Calculated properties

vacant O site in low-density amorphous InGaZnO4 (mass density 5.53 g/cm³) (168-atom cell, configuration 5) was studied in HSE06 (relaxed in HSE06) + transition-state theory with r2SCAN prefactors (remark: a learned potential made the glass; not checked against measurements; corrected for the glass's own relaxation), where its diffusion activation energy of the defect (charge state +2, 100–400 °C) equals 1.44 eV and its log10 of the frequency factor D0 for diffusion in cm²/s, charge +2, 100–400 °C equals -1.6.